compound & space group & method & calculated least direct gap [eV] & calculated band gap with spin-orbit coupling [eV] \\
\hline
MgInCl$_{3}$ & Pnma & hybrid DFT (HSE06) & 2.69 & 2.67 \\